Formula	Space group	System	measured	Theory	Remark	Result
cubic Si3N4	I-43d	on the lattice of Ge3N4	-	DFT (PBE)	-	lowest optical phonon at the zone centre (negative if imaginary) 272.8 cm⁻¹
tetragonal NbZrSr2O6	P4/mmm	-	-	r2SCAN meta-GGA	-	density of states within about 0.2 eV of the Fermi level 0.222 states/eV per atom
Sr2ZrRuO6	I4/m	+1% uniaxial strain along [100]	-	MACE-MPA-0 (machine-learned potential)	-	volume 14 Å³ per atom
GaAlPSb	Pmm2	-	-	PET-OMAD-S (machine-learned potential)	-	energy of formation -0.2 eV per atom
rhombohedral Sb	R-3m	-	-	RPBE	doubtful	density of states within about 0.2 eV of the Fermi level 0.068 states/eV per atom
cubic SiSn	Pm-3m	-	-	PW91	-	energy of formation 0.5 eV per atom
orthorhombic Sn2ZrHfPb4O12	Amm2	-0.5% biaxial strain in the (100) plane	-	DFT (PBEsol)	-	mean electron mass 0.34 electron masses
orthorhombic VTa3O10	Amm2	-	-	r2SCAN meta-GGA	doubtful	mean electron mass 2.30 electron masses
tetragonal BiBa2SbO6	P4/mmm	+3.6% shear strain between [001] and [110]	-	PET-OMAD-S (machine-learned potential)	-	energy relative to the unstrained cell 2.988 meV/atom; shear stress 1.705 GPa
hexagonal MoTiS4	P-6m2	-1.5% biaxial strain in the (0001) plane	-	r²SCAN+D3(BJ)	-	energy relative to the unstrained cell 7.091 meV/atom; mean in-plane stress, positive in tension -3.996 GPa
zinc-blende ZnO	-	-1.5% uniaxial strain along [111]	unstrained ZnO (zinc blende, F-43m): band gap 3.27 eV	GW (G0W0 from LDA)	-	calculated smallest direct gap 2.150 eV
hexagonal Ta2Zr3Si3	P63/mcm	-	-	r2SCAN meta-GGA	-	density 8.386 g/cm³; mean distance to the nearest neighbour 2.707 Å; lattice constant a 7.822 Å; lattice constant c 5.379 Å; mean distance from the Ta site to its 8 nearest neighbours 2.737 Å
monoclinic PdPt3GeSi3	Pm	-1% uniaxial strain along [100]	-	DFT (PBE)	-	density of states within about 0.2 eV of the Fermi level 0.234 states/eV per atom
hexagonal V3Ga3N8	P-6	-	-	DFT (PBEsol)	-	volume 13 Å³ per atom
orthorhombic Pt3Ti3Ge2Si	C222	-	-	r2SCAN meta-GGA	doubtful: it includes the strain energy of another functional's geometry	energy of formation -1.0 eV per atom
Mg2SSe	P3m1	at 1 GPa	-	HSE06@PBE	-	calculated smallest direct gap 3.761 eV